First-principles data

LDA + Kubo-Greenwood on PBEsol geometries gives a-Ta$_{36}$Ti$_{24}$N$_{40}$ (simulated melt quench, clamped nuclei) (remark: the same calculation in r2SCAN missed its lab check on glasses; one sample is partly crystalline; a learned potential made the glass) a residual resistivity ρ$_0$ of 216 μΩ-cm.
r²SCAN + Kubo-Greenwood on PBEsol geometries predicts that Sb randomly substituted for Si in TiSi$_2$ in Fddd (mean over directions with stationary atoms, defect-to-lattice-site ratio 11.9:100, or 18% of the silicon positions) (remark: the extrapolation to zero broadening is over 20% unsure) has a residual resistivity ρ$_0$ of 17.0 μΩ-cm and a residual electrical resistivity normalized by defect concentration of 1.4 μΩ cm per % of sites.
LDA + Kubo-Greenwood on PBEsol geometries gives Zn randomly substituted for Al in Al$_3$Sc in Pm$\bar{3}$m (mean over directions with stationary atoms, defect-to-lattice-site ratio 5.8:100, or 8% of the aluminum positions) (remark: the extrapolation to zero broadening is over 20% unsure) a residual resistivity ρ$_0$ of 6.1 μΩ-cm and a residual electrical resistivity normalized by defect concentration of 1.1 μΩ cm per % of sites.
LDA + Kubo-Greenwood on PBEsol geometries predicts that a-Ta$_{36}$Si$_{24}$C$_{40}$ (simulated melt quench, clamped nuclei) (remark: the same calculation in r2SCAN missed its lab check on glasses; glasses richer in Si come out far too low; some light atoms bonded to each other; a learned potential made the glass) has a residual resistivity ρ$_0$ of 221 μΩ-cm.
LDA + Kubo-Greenwood on PBEsol geometries predicts that a-Ti$_{48}$Al$_{12}$N$_{40}$ (simulated melt quench, clamped nuclei) (remark: the same calculation in r2SCAN missed its lab check on glasses; a learned potential made the glass) has a residual resistivity ρ$_0$ of 228 μΩ-cm.
PBEsol + Kubo-Greenwood gives Pt randomly substituted for Ni in NiSi$_2$ in Fm$\bar{3}$m (mean over directions with stationary atoms, defect-to-lattice-site ratio 2.9:100, or 9% of the nickel positions) (remark: the extrapolation to zero broadening is over 20% unsure) a residual resistivity ρ$_0$ of 12.7 μΩ-cm and a residual electrical resistivity normalized by defect concentration of 4.4 μΩ cm per % of sites.
r²SCAN + Kubo-Greenwood on PBEsol geometries gives Zn randomly substituted for Al in CuAl$_2$ in I4/mcm (mean over directions with stationary atoms, defect-to-lattice-site ratio 24.8:100, or 37% of the aluminum positions) a residual resistivity ρ$_0$ of 10.7 μΩ-cm and a residual electrical resistivity normalized by defect concentration of 0.43 μΩ cm per % of sites.
LDA + Kubo-Greenwood on PBEsol geometries gives Nb randomly substituted for Ta in Ta in Im$\bar{3}$m (6.0 defects per 100 lattice sites, static lattice, directionally averaged) (remark: spin-orbit coupling, which is left out, would probably raise it) a residual resistivity ρ$_0$ of 0.83 μΩ-cm and a residual electrical resistivity normalized by defect concentration of 0.14 μΩ cm per % of sites.
LDA + Kubo-Greenwood on PBEsol geometries predicts that S randomly substituted for N in TiN in Fm$\bar{3}$m (mean over directions with stationary atoms, defect-to-lattice-site ratio 2.9:100, or 6% of the nitrogen positions) has a residual resistivity ρ$_0$ of 19.6 μΩ-cm and a residual electrical resistivity normalized by defect concentration of 6.8 μΩ cm per % of sites.
LDA + Kubo-Greenwood on PBEsol geometries gives a-Ta$_{72}$C$_{18}$N$_{10}$ (simulated melt quench, clamped nuclei) (remark: the same calculation in r2SCAN missed its lab check on glasses; a learned potential made the glass) a residual resistivity ρ$_0$ of 177 μΩ-cm.
r²SCAN + Kubo-Greenwood on PBEsol geometries gives randomly placed Sb atoms on W sites in W in Im-3m (3.0 per 100 lattice sites, atoms at rest, averaged over directions) (remark: spin-orbit coupling, which is left out, would probably raise it) a residual resistivity ρ$_0$ of 28.1 μΩ-cm and a residual electrical resistivity normalized by defect concentration of 9.4 μΩ cm per % of sites.